Simulation summary

* C4H6AgN3O3S [#2]: r2SCAN+rVV10 elastic tensor component C45 -1.1 GPa, elastic tensor component C46 2.7 GPa, elastic tensor component C56 0.0 GPa
* BaTaTeO6 [#163]: r2SCAN meta-GGA electric field gradient V_zz at Ba -3.26 ×10²¹ V/m², asymmetry parameter η of the Ba EFG tensor 0.00, magnitude of the Ba quadrupole coupling constant 18.6 MHz, highest pure quadrupole resonance frequency of barium 9.30 MHz, electric field gradient V_zz at Ta -1.55 ×10²¹ V/m², asymmetry parameter η of the Ta EFG tensor 0.00